Computed values

Compound	Space group	System	Functional	Remark	Result
ZrSiC₂	P3m1	(112̄0) facet, 6.6 Å film	PBEsol	-	nearest-neighbor distance averaged over all atoms 1.940 Å; separation of the film's two opposite outermost atomic planes 4.989 Å; min. internuclear distance 1.776 Å
TiO2	Pnma	(010) surface, 7.5 Å film	PBE	-	nearest-neighbor distance averaged over all atoms 1.823 Å; separation of the film's two opposite outermost atomic planes 6.063 Å; min. internuclear distance 1.818 Å
HgAg₂SiTe₄	I4̄2m	(100) facet, 12.6 Å film	r2SCAN	-	nearest-neighbor distance averaged over all atoms 2.606 Å; separation of the film's two opposite outermost atomic planes 12.86 Å; min. internuclear distance 2.457 Å
K2CdSiSe4	I-4	(100) surface, 7.5 Å film	PBE	-	nearest-neighbor distance averaged over all atoms 2.583 Å; separation of the film's two opposite outermost atomic planes 6.249 Å; min. internuclear distance 2.210 Å
AlB₂P₂As	Imm2	(010) facet, 5.2 Å film	PBEsol	-	nearest-neighbor distance averaged over all atoms 2.071 Å; separation of the film's two opposite outermost atomic planes 4.010 Å; min. internuclear distance 1.937 Å
Ni₂CaSi	P6₃/mmc	(101̄0) facet, 6.8 Å film	PBEsol	-	nearest-neighbor distance averaged over all atoms 2.411 Å; separation of the film's two opposite outermost atomic planes 5.492 Å; min. internuclear distance 2.255 Å
GaS	-	two-dimensional structure	PBEsol	doubtful	nearest-neighbor distance averaged over all atoms 2.327 Å; average distance from Ga to its 4 nearest neighbors 2.354 Å
SrPd2Ge2	I4/mmm	(100) surface, 8.7 Å film	PBEsol	-	nearest-neighbor distance averaged over all atoms 2.607 Å; separation of the film's two opposite outermost atomic planes 6.806 Å; min. internuclear distance 2.452 Å